First-principles data

DFT (PBEsol) gives a (001) slab of α-cristobalite SiO₂ (P4₁2₁2, #92) (5.3 Å film) an avg. NN distance rNN of 1.572 Å, a z_max − z_min of the slab's atomic positions of 3.905 Å and a shortest interatomic contact of 1.523 Å.
DFT (PBEsol) predicts that the (001) surface of Ru2GaBi (P21) (5.1 Å film) has an avg. NN distance rNN of 2.539 Å, a z_max − z_min of the slab's atomic positions of 4.014 Å and a shortest interatomic contact of 2.462 Å.
DFT (PBE) predicts that a (110) slab of AgPb (Pm-3m, #221) (10.4 Å film) has an avg. NN distance rNN of 3.098 Å, a z_max − z_min of the slab's atomic positions of 7.890 Å and a shortest interatomic contact of 3.086 Å.
DFT (PBEsol) gives a (010) slab of monoclinic Ag₂Te (4.4 Å film) an avg. NN distance rNN of 2.705 Å, a z_max − z_min of the slab's atomic positions of 3.217 Å and a shortest interatomic contact of 2.681 Å.
DFT (PBEsol) predicts that a (100) slab of NaAs (P2₁2₁2₁, #19) (5.9 Å film) has an avg. NN distance rNN of 2.637 Å, a z_max − z_min of the slab's atomic positions of 4.950 Å and a shortest interatomic contact of 2.335 Å.
DFT (PBE) predicts that a slab model of the (0001) surface of Co (about 10 Å thick, with Cu for the outermost Co) has an avg. NN distance rNN of 2.478 Å, a vertical height h between the lowest and highest atoms of 8.283 Å and a nearest-neighbor distance between a substituted site and the rest of the film of 2.570 Å.
r2SCAN meta-GGA predicts that the (100) surface of PdNiGe2 (Pmn21) (3.5 Å film) has an avg. NN distance rNN of 2.443 Å, a z_max − z_min of the slab's atomic positions of 2.649 Å and a shortest interatomic contact of 2.443 Å.
DFT (PBEsol) predicts that the (11-20) surface of Ga2AlP2Sb (P3m1) (8.0 Å film) has an avg. NN distance rNN of 2.388 Å, a z_max − z_min of the slab's atomic positions of 7.230 Å and a shortest interatomic contact of 2.325 Å.
DFT (PBE) predicts that a sheet of MgCdHg2Br8 has an avg. NN distance rNN of 2.770 Å, a vertical height h between the lowest and highest atoms of 3.190 Å, a lattice constant a of 8.090 Å, a b lattice parameter of 14.10 Å, an average distance between Cd and its 6 nearest neighbours of 2.825 Å and an average distance between Mg and its 6 nearest neighbours of 2.728 Å.
DFT (PBEsol) predicts that a (001) slab of WMo₂ (Fmmm, #69) (6.7 Å film) has an avg. NN distance rNN of 2.657 Å, a z_max − z_min of the slab's atomic positions of 4.285 Å and a shortest interatomic contact of 2.657 Å.
rev-vdW-DF2 gives a sheet of SnGeSeTe (Pm) (2 layers) an avg. NN distance rNN of 2.738 Å, a vertical height h between the lowest and highest atoms of 20.29 Å and an average spacing between neighboring layers of 11.54 Å.
PBE+D3(BJ) gives a freestanding sheet of Janus SnSSe (P3m1, #156) (4 layers) an avg. NN distance rNN of 2.639 Å, a vertical height h between the lowest and highest atoms of 20.90 Å and an average spacing between neighboring layers of 5.940 Å.